Computed values

## Pd3V2S8 (P-3m1), two-dimensional structure, 1 ML
r2SCAN+D3(BJ) results
electron affinity (EA): 5.16 eV